First-principles data

Calculations on Ho6Co2Al [Immm, orthorhombic] with r²SCAN yield a NN Co–Co separation of 2.22 Å, a shortest Ho–Co distance of 2.65 Å and a shortest Ho–Al distance of 3.00 Å.
Calculations on CaAu6Zn [P4/mmm, tetragonal] with r²SCAN yield a plasma energy ħω_p of 5.22 eV, an rms Fermi velocity ⟨v_F²⟩^(1/2) of 8.09 ×10⁵ m/s, an interconnect figure of merit ρλ of 16.2 ×10⁻¹⁶ Ω m², a smallest principal plasma frequency of 5.21 eV, a maximum Drude plasma frequency of 5.25 eV and a ρλ product along the best axis of 13.1 ×10⁻¹⁶ Ω m².
Calculations on C5H3ClCuNS [P21/c, monoclinic] with r2SCAN+rVV10 yield a principal EFG component V_zz at the Cu site of 8.50 ×10²¹ V/m², a η_Q(Cu) of 0.61, a modulus of the copper nuclear quadrupole coupling e²Qq/h of 45.2 MHz, a Cu NQR frequency ν_NQR (highest line) of 24.0 MHz, a principal EFG component V_zz at the N site of -6.04 ×10²¹ V/m² and a η_Q(N) of 0.15.
With r2SCAN+rVV10, we obtain for Ta2PdSe2S4 [C2/m] a principal EFG component V_zz at the Ta site of -14.9 ×10²¹ V/m², a η_Q(Ta) of 0.50, a modulus of the tantalum nuclear quadrupole coupling e²Qq/h of 1139 MHz, a Ta NQR frequency ν_NQR (highest line) of 238 MHz, a principal EFG component V_zz at the Se site of 12.4 ×10²¹ V/m² and a η_Q(Se) of 0.08.
Calculations on Na2MnI2Cl2 [C2/m, monoclinic] with HSE yield a size of the largest magnetic moment inside any manganese atomic sphere of 4.43 Bohr magnetons.
With r2SCAN+rVV10, we obtain for C15H13N3O2S [P-1, triclinic] an electron density-of-states effective mass of 8.3 m_0, an effective conduction band density of states (300 K) of 6e+20 per cm³, an E_CB2 − E_CB1 of 0.22 eV, an effective mass (holes) of 15 m_0, a hole DOS mass m_dh of 11 m_0 and an effective density of states at the valence band edge at room temperature of 8.9e+20 per cm³.
Calculations on Y4Bi2PTe [P2/m, monoclinic] with r2SCAN+rVV10 yield a volume-normalized absorption cross section of a small nanosphere in water (400–700 nm) of 10 μm²/μm³ and a volume-normalized absorption cross section of a small nanosphere in water (700–1350 nm) of 6.0 μm²/μm³.
With r2SCAN + SOC, we obtain for K2Zn(H2P2O7)2·2H2O [P-1, triclinic] a band gap E_g including spin-orbit coupling (r2SCAN) of 5.86 eV.
Calculations on LaBiS [P4/nmm] with r2SCAN+rVV10 (remark: metallic, and in good metals electrons carry most of the heat) yield an electronic thermal conductivity at room temperature from the Wiedemann–Franz law (r2SCAN) of 50 W/mK, a Pugh's ratio B/G of 1.64, a longitudinal sound velocity of 4.05 km s⁻¹, a transverse sound velocity of 2.35 km s⁻¹, a Debye sound velocity v_D of 2.61 km s⁻¹, a T_D of 256 K and a minimum phonon thermal conductivity of 0.53 W/mK.
Calculations on PdAg3Au2 [P6/mmm, hexagonal] with r²SCAN yield a shortest Pd–Ag distance of 2.66 Å and a NN Au–Au separation of 2.77 Å.
With r²SCAN, we obtain for the 119Sn Mössbauer spectrum of CaIn2SnO6 [R3, rhombohedral] a Sn IS vs. CaSnO3 or SnO2 of 0.20 mm/s, an electric quadrupole splitting at the tin nucleus of -0.15 mm/s, a principal EFG component V_zz at the Sn site of 1.80 ×10²¹ V/m² and a η_Q(Sn) of 0.00.
Calculations on LaZn2Ge2 [P4/nmm, tetragonal] with r²SCAN (remark: metallic, and in good metals electrons carry most of the heat) yield a Pugh's ratio B/G of 2.23, a longitudinal sound velocity of 4.26 km s⁻¹, a transverse sound velocity of 2.26 km s⁻¹, a Debye sound velocity v_D of 2.52 km s⁻¹, a T_D of 277 K and a minimum phonon thermal conductivity of 0.66 W/mK.
With r²SCAN, we obtain for Sc4Pt3Sn [R-3m, rhombohedral] an occupation n_3d per Sc atom of 1.8, an E_F-referenced center of mass of the occupied Sc 3d partial DOS of -2.76 eV, an occupation n_5d per Pt atom of 9.0, an E_F-referenced center of mass of the occupied Pt 5d partial DOS of -3.74 eV, an occupation n_5s per Sn atom of 1.4 and an E_F-referenced center of mass of the occupied Sn 5s partial DOS of -8.22 eV.
Calculations on NaBi6O4(AsO4)4 [P-1, triclinic] with r²SCAN yield an occupation n_6s per Bi atom of 1.7, an E_F-referenced center of mass of the occupied Bi 6s partial DOS of -7.83 eV, an occupation n_6p per Bi atom of 1.3, an E_F-referenced center of mass of the occupied Bi 6p partial DOS of -3.49 eV, an occupation n_4s per As atom of 0.5 and an E_F-referenced center of mass of the occupied As 4s partial DOS of -8.31 eV.
Calculations on BaCrS3 [Cm] with r²SCAN yield a N_5d(E_F) of Ba in states/(eV·Ba atom) of 0.11, a N_3d(E_F) of Cr in states/(eV·Cr atom) of 0.84 and a N_3p(E_F) of S in states/(eV·S atom) of 0.70.
With r²SCAN, we obtain for Co3Rh2Ir4 [C2/m] an elastic tensor component C11 of 518 GPa, an elastic tensor component C12 of 140 GPa, an elastic tensor component C13 of 173 GPa, an elastic tensor component C22 of 553 GPa, an elastic tensor component C23 of 184 GPa and an elastic tensor component C33 of 467 GPa.
With r²SCAN, we obtain for Zr4Nb2In3C3 [C2/c, monoclinic] a plasma energy ħω_p of 2.24 eV, an rms Fermi velocity ⟨v_F²⟩^(1/2) of 2.75 ×10⁵ m/s, an interconnect figure of merit ρλ of 31.0 ×10⁻¹⁶ Ω m², a smallest principal plasma frequency of 1.82 eV, a maximum Drude plasma frequency of 2.51 eV and a ρλ product along the best axis of 26.3 ×10⁻¹⁶ Ω m².
Calculations on BaCrO3 [C2221] with r2SCAN+U yield a net spin moment of 0.00 Bohr magnetons per atom.
With r2SCAN+U, we obtain for Ni2PdF6 [P42/mnm] an electron density-of-states effective mass of 5.3 m_0, an effective conduction band density of states (300 K) of 3.1e+20 per cm³, a CB1–CB2 separation within the CBM spin channel of 0.01 eV, an effective mass (holes) of 3.8 m_0, a hole DOS mass m_dh of 8.1 m_0 and an effective density of states at the valence band edge at room temperature of 5.8e+20 per cm³.
Calculations on CrNi3Pt [C2/m] with r²SCAN yield a NN Cr–Cr separation of 2.44 Å, a NN Ni–Ni separation of 2.46 Å and a shortest Ni–Pt distance of 2.50 Å.
With r²SCAN, we obtain for Na2TiWO6 [P4mm] an occupation n_3d per Ti atom of 2.0, a barycentre of the filled part of the Ti 3d band referenced to the valence band edge E_v of -3.17 eV, an occupation n_5d per W atom of 3.1, a barycentre of the filled part of the W 5d band referenced to the valence band edge E_v of -4.88 eV, an occupation n_2p per O atom of 4.9 and a barycentre of the filled part of the O 2p band referenced to the valence band edge E_v of -2.67 eV.
With r²SCAN, we obtain for MgZr3Co2 [P4/mmm] a mean atomic volume of 18.5 Å3/atom.
With r²SCAN, we obtain for Sr4Au5Ge2 [P2/m, monoclinic] an unscreened free-carrier plasma energy ħω_p of 3.33 eV, a lowest bare plasma energy over all polarisations of 2.52 eV, a lowest plasmon energy of 9.65 eV, a −Re(ε)/Im(ε) at a wavelength of 633 nm of 0.79, an opaque-surface solar absorptance α_sol of 44 % and a luminous transmittance of a 10 nm thick film of 46 %.
With r2SCAN+rVV10 shifted to the HSE06 gap, we obtain for C4H4FN3O [P21/c] a static refractive index n(0) of 1.77, a high-frequency dielectric constant of 3.14, a refractive index at 589 nm of 1.82, a static electronic birefringence of 0.474, a birefringence at 589 nm of 0.518 and an Abbe number (ν_d) of 22.
Calculations on La2MgWO6 [P-1] with r2SCAN+U yield an unsigned on-site spin magnetic moment (W, w/ SOC) of 0.87 Bohr magnetons.
With r²SCAN, we obtain for BaAg3In4 [P4/mmm, tetragonal] an occupation n_5p per In atom of 2.2 and an E_F-referenced center of mass of the occupied In 5p partial DOS of -2.85 eV.
With r2SCAN+rVV10 shifted to the HSE06 gap, we obtain for C4H16As2N2O8 [P21/c, monoclinic] a static refractive index n(0) of 1.61, a high-frequency dielectric constant of 2.61, a refractive index at 589 nm of 1.63, a static electronic birefringence of 0.005, a birefringence at 589 nm of 0.005 and an Abbe number (ν_d) of 66.
With r2SCAN+rVV10, we obtain for Sr5Cd2Sb5F [Cmcm] an ε″ (interband, 3 eV) of 16 and an ε″ (interband, 5 eV) of 6.6.
Calculations on La3Rh7As4 [C2/m] with r²SCAN yield an unscreened free-carrier plasma energy ħω_p of 2.39 eV, a lowest bare plasma energy over all polarisations of 2.19 eV, a lowest plasmon energy of 14.57 eV, an opaque-surface solar absorptance α_sol of 47 %, a luminous transmittance of a 10 nm thick film of 25 % and a spectral extent of optical hyperbolicity of 0.00 eV.
With r2SCAN+rVV10, we obtain for BaSr4S5 [Immm, orthorhombic] a calculated minimum direct band gap of 2.85 eV.
With r²SCAN, we obtain for CuAuIn [Imma, orthorhombic] a modulus of the indium nuclear quadrupole coupling e²Qq/h of 34.5 MHz and an In NQR frequency ν_NQR (highest line) of 5.74 MHz.
With r2SCAN+rVV10, we obtain for C11H14N4O9Zn [P-1, triclinic] an E_f of -0.62 eV/atom.